Simulation summary

At the GGA-PBEsol level, GaAl<sub>2</sub>B<sub>3</sub>Sb<sub>6</sub> (P3m1) shows a V/N of 23.0 Å³/atom.
According to PBE0, Ga<sub>3</sub>B<sub>2</sub>N<sub>5</sub> (I-4m2) (+1.5% shear deformation between [001] and [110]) has a calculated min. direct gap of 5.047 eV.
In the lab, unstrained SnS2 (CdI2 type, P-3m1) shows a smallest direct gap of 2.88 eV (single crystal, forbidden direct transitions, optical absorption). According to PBE+D3(BJ), 4H-SnS<sub>2</sub> ((0001)-plane biaxial strain: +1.6%, cell clamped out of plane) has a calculated min. direct gap of 1.413 eV.
At the GGA-PBE level, Ho2Fe15Pb2 (R-3m) shows a lattice constant a of 8.753 Å and a unit cell dimension c of 12.65 Å.